Calculated properties

RPBE + defect scattering theory gives a complex of a Ru vacancy and C at an interstitial site in hexagonal Ru [P6₃/mmc] a direction-averaged residual resistivity per atomic percent in the dilute limit of 8.45 μΩ cm per at.%.

r2SCAN + defect scattering theory gives O at an interstitial site in trigonal Ni₂Al₃ [P-3m1] (displacing one Ni atom from its lattice site) (remark: not checked against measurements; less reliable, as a host atom has left its site) a direction-averaged residual resistivity per atomic percent in the dilute limit of 30.4 μΩ cm per at.%, a dilute-limit defect resistivity per at.% for current along a of 25.9 μΩ cm per at.% and a dilute-limit defect resistivity per at.% for current along c of 39.5 μΩ cm per at.%.

r2SCAN + defect scattering theory predicts that a complex of an Al-site vacancy and O at an interstitial site in tetragonal Al₃V [I4/mmm] (D0_22 phase, vacant Al 4d site) (remark: not checked against measurements; only the initial slope, as a whole at.% may add far less; may not be converged with the cell's size; it's magnetic in only some functionals) has a direction-averaged residual resistivity per atomic percent in the dilute limit of 400 μΩ cm per at.%, a dilute-limit defect resistivity per at.% for current along a of 472 μΩ cm per at.% and a dilute-limit defect resistivity per at.% for current along c of 256 μΩ cm per at.%.

LAK + defect scattering theory gives a complex of a Mo-site vacancy and N at an interstitial site in tetragonal Mo₅Si₃ [I4/mcm] (vacancy on the 16k Mo site, in a hole beside the vacant site) (remark: not checked against measurements) a direction-averaged residual resistivity per atomic percent in the dilute limit of 59.8 μΩ cm per at.%.

LAK + defect scattering theory gives a complex of a Ta-site vacancy and O at an interstitial site in tetragonal Al₃Ta [I4/mmm] (D0₂₂ phase) (remark: not checked against measurements; only the initial slope, as a whole at.% may add far less; spin-orbit coupling would change it) a direction-averaged residual resistivity per atomic percent in the dilute limit of 89.5 μΩ cm per at.%.

r2SCAN + defect scattering theory gives one excess B atom in cubic CoSi₂ [Fm-3m] (on a Co site, having kicked out the Co atom) (remark: not checked against measurements; less reliable, as a host atom has left its site; probably only metastable against splitting into two defects) a residual resistivity per atomic percent in the dilute limit of 17.3 μΩ cm per at.%.

RPBE + defect scattering theory predicts that C at a vacancy of Cu near Cu on Al's site in trigonal Cu₂Al₃ [P-3m1] (replacing one 1a Al atom) (remark: not checked against measurements; may depend on the cell's size) has a direction-averaged residual resistivity per atomic percent in the dilute limit of 30.6 μΩ cm per at.%.

RPBE + defect scattering theory gives the reconfigured defect derived from C substituting for Mo in rhombohedral Al₅Mo [R-3c] (remark: not checked against measurements; a host atom left its site as it relaxed; another form has nearly the same energy) a direction-averaged residual resistivity per atomic percent in the dilute limit of 79.2 μΩ cm per at.%.